{"compound": "NaBaAlH6", "space_group": "P21/c", "method": "DFT (r2SCAN)", "net magnetic moment μ [Bohr magnetons per atom]": 0.0}
{"compound": "cubic Rb₂SnBr₆", "method": "r2SCAN+rVV10", "modulus of elasticity in shear [GPa]": 9, "elastic modulus [GPa]": 23}
{"compound": "triclinic GeV₃O₉", "space_group": "P-1", "method": "r2SCAN+U", "volume [Å3/atom]": 14}
{"compound": "triclinic In₁₂RhV₃O₂₈", "space_group": "P1", "method": "DFT (r2SCAN)", "mass density [g/cm^3]": 6.53, "E_hull (compound itself excluded from the hull) [meV/atom]": 85, "atomisation energy per atom [eV atom⁻¹]": 4.76}
{"compound": "rhombohedral Mg₅SeS₄", "space_group": "R-3m", "method": "a calculation of effective masses (r2SCAN on HSE06's structure, without spin-orbit coupling)", "conduction-band density of states effective mass [m0]": 0.75, "hole DOS mass [m0]": 2.56, "direction-averaged hole mass [m0]": 1.11, "smallest splitting between the lowest and next conduction bands near the conduction band minimum [eV]": 0.74, "effective electron mass m_n* in the direction of lowest mass [m0]": 0.35, "maximum directional electron effective mass [m0]": 0.36}
{"compound": "orthorhombic Cd₂ZnO₃", "space_group": "Imm2", "method": "HSE06+D3", "formation energy per atom [eV atom⁻¹]": -1.2}
{"compound": "Mn2Ni", "space_group": "Pnma", "method": "DFT (r2SCAN)", "square root of the Fermi-surface average of v_F² [10⁵ m/s]": 1.87, "a-axis plasma frequency [eV]": 1.76, "Drude plasma frequency for E ∥ b [eV]": 1.53, "c-axis plasma energy ħω_p [eV]": 1.56}
{"compound": "anti-La2O3-type Mg₃Sb₂", "method": "DFT (r2SCAN)", "electronic contribution to the dielectric constant from r2SCAN": 11.26}
{"compound": "monoclinic Pb₂WO₅", "space_group": "C2/m", "method": "r2SCAN+U", "net magnetic moment μ [Bohr magnetons per atom]": 0.0}
{"compound": "orthorhombic Dy₂Ga₂Al", "space_group": "Immm", "method": "DFT (r2SCAN)", "formation energy per atom [eV atom⁻¹]": -0.7}
{"compound": "triclinic V₄O₇", "space_group": "P-1", "method": "r2SCAN+U+rVV10", "mass density [g/cm^3]": 4.73, "E_hull (compound itself excluded from the hull) [meV/atom]": -1}
{"compound": "Zr10C9", "space_group": "C2/c", "method": "DFT (r2SCAN)", "mass density [g/cm^3]": 6.46, "E_hull (compound itself excluded from the hull) [meV/atom]": 0, "atomisation energy per atom [eV atom⁻¹]": 7.59, "D(E_F) [per eV per atom]": 0.22}
{"compound": "SnV2O7", "space_group": "Pa-3", "method": "DFT (r2SCAN)", "modulus of elasticity in shear [GPa]": 32, "elastic modulus [GPa]": 83}
{"compound": "monoclinic Y₃Zn₇Ga₄", "space_group": "C2/m", "system": "Beᵢ center", "method": "DFT (r2SCAN)", "ΔV on adding one Be atom [Å3]": 19.1, "Δμ_tot of the cell upon incorporation of a single Be atom [μ_B]": 0.00}
{"compound": "(001)-oriented stannite Cu₂HgSnSe₄ surface", "method": "DFT (r2SCAN)", "surface energy per unit area [J/m2]": 0.3}
{"compound": "Lu6WO12", "space_group": "R-3", "system": "(0001) surface", "method": "r2SCAN+rVV10", "χ (semilocal DFT) [eV]": 3.24, "depth of the valence band maximum below the vacuum level in semilocal DFT [eV]": 6.24}